Calculated properties

[HSE06+D3] chalcopyrite CuAlS2: enthalpy of formation = -0.97 eV per atom
[r2SCAN] O7 Sr1 Ti3 (space group Cmce): average volume per atom = 11.8 Å^3/atom
[RPBE] In3GaBi4 (space group P-43m), (221) surface: surface energy γ = 0.17 J m-2
[r2SCAN+rVV10] Cs1 Ge2 Ni3 Si2 (space group R-3m), nonmagnetic calculation: average volume per atom = 18.6 Å^3/atom
[r2SCAN] As1 C2 Ti3 (space group R-3m): enthalpy of formation = -1.00 eV per atom
[r2SCAN] D03 FeCo3: largest site-resolved magnetic moment = 2.94 Bohr magnetons, saturation magnetisation μ_0M_s = 2.24 T, abs((N_↑ − N_↓)/(N_↑ + N_↓)) at EF = 71 %, E(lowest non-FM order) − E(FM) = 290 meV per magnetic atom
[r2SCAN] Ge2 N3 Ti4 (space group P-3m1): area-weighted mean surface energy from the Wulff construction = 1.13 J m-2, percentage area of the main crystallographic form in the equilibrium habit = 39 %, ECS flatness = 1.75, Wulff shape elongation = 1, sphericity of the Wulff shape = 0.82, energy of formation for a particle 5 nanometres in size = -1.242 eV per atom
[r2SCAN] K2 O3 Ti1 (100) (space group Cc) (remark: may be polar): surface energy γ = 0.58 J m-2